Formula  Symmetry  System  Theory  Remark  Change in the work of rigid separation from the pure host value, per yttrium atom [eV]  Maximum traction under rigid separation [GPa]  Relative change in maximum cleavage stress compared with the pristine crystal [%]
Co (cobalt)  P6_3/mmc, no. 194  (0001) cleavage through a layer of substitutional Y on Co sites, Y coverage 4.78 atoms nm⁻² or 1 per 4 primitive 1×1 cells, no net cell charge, cleavage through a 1.98 Å interlayer gap  GGA-PBEsol  not checked against measurements  -1.01  28.9  -20.4